First-principles data

Within DFT-PBEsol, TaNb2Si5Ge (#1) is found to have an energy of formation of -0.59 eV per atom.